First-principles data

| crystal | space group | functional | calculated band gap [eV] |
|---|---|---|---|
| Mg₃VS₄ | R3̄m | HSE06 | 2.5 |
| Rb₄NaCuO₃ | C2/m | HSE06 | 2.1 |